Computed values

formula & system & method & remark & result \\
\hline
α-cristobalite SiO$_2$(101) with 4.9 Q³ silanols/nm² & C atom (in C3H9AlNO; bonded to 3 H and C; one of 2 alike) of the adsorbed product of the step O-AlMe(OiPr)* + NH3 → O-Al(NH2)(OiPr)* + CH4 (earlier: AlMe2(OiPr) monomer binds at O-H and loses Me as CH4), areal coverage of 0.61 per square nanometer & r2SCAN ΔSCF on r2SCAN+rVV10 geometries & not checked against measurements; the product may have lower forms & C 1s binding energy shift relative to C bonded to 3 H and C in gas-phase AlMe2(OiPr) -0.24 eV; initial-state part of the C 1s shift (relative to C bonded to 3 H and C in gaseous AlMe2(OiPr)) 0.45 eV; final-state (screening) part of the C 1s shift (relative to C bonded to 3 H and C in gaseous AlMe2(OiPr)) -0.69 eV \\
reaction MoCp(CO)2(NO)* + O* → MoCp(CO)(NO)* + CO2* on Mo(321) & - & RPBE//rev-vdW-DF2 & this method puts whole depositions too far uphill & surface reaction energy ΔE, each adsorbate in its own cell 0.91 eV \\
substitutional P on the Si site 3.1 Å below the Ni-terminated δ-Ni$_2$Si(100) surface & b < a < c setting & r2SCAN+rVV10 on rescaled rev-vdW-DF2 geometries & the same calculation in rev-vdW-DF2 missed its lab check on pure metals; the clean slab may be magnetic & P-on-Si defect formation energy E$_f$ (chemical potentials: gas-phase PH$_3$ − 3/2 H$_2$ for P, elemental solid for Si) 0.03 eV \\
2H-MoS2 (P63/mmc) with As on 6.25% of the S sites (2.3×10²¹ cm⁻³) & bulk layered crystal, periodic array of neutral dopants, at the undoped r2SCAN+rVV10 lattice, no spin-orbit coupling & HSE06 on r2SCAN+rVV10 geometries & not checked against measurements; the band is ill-defined at some k-points; the mass is rough, as the band is strongly mixed & Fermi velocity relative to that of the undoped band, corrected for supercell zone folding 0.96 \\
single Mo atom adsorbed at the B step edge (triangular microfacet) of Ru(0001) & - & transition-state theory on PBEsol & the same calculation in r2SCAN+rVV10 missed its lab check on barriers & Γ$_{hop}$ per path for step descent at 25 °C 3.8e-05 s⁻¹; Γ$_{hop}$ per path for step descent at 100 °C 0.094 s⁻¹; Γ$_{hop}$ per path for step descent at 250 °C 690 s⁻¹; Γ$_{hop}$ per path for step descent at 400 °C 96000 s⁻¹ \\
Cl⁻ production by DEA to gas-phase BOCl with BO as the neutral fragment & - & r2SCAN-D4//ωB97X-D3(BJ) & not checked against measurements & thermodynamic energy threshold E$_{thr}$ at 0 K 1.50 eV \\
bond scission in adsorbed C$_2$H$_6$ to give 2 CH$_3$* on the Al/Ni-terminated surface of NiAl(110) & - & optB88-vdW//rev-vdW-DF2 & not checked against measurements & surface reaction energy ΔE, each adsorbate in its own cell 1.18 eV \\
am-InGaZnO$_4$ & Ga atom (bonded to 4 O; 3.25 Å from the defect) at interstitial H (charge +1; as a hydroxyl; nearest metals Zn at 2.4 Å, Zn at 2.5 Å, Zn at 2.6 Å, In at 2.7 Å and Zn at 2.9 Å) & LAK on r2SCAN geometries & such values missed their lab check; a learned potential made the glass; includes a lasting rearrangement of the glass & C_Q (e²qQ/h) of ⁷¹Ga 16.3 MHz \\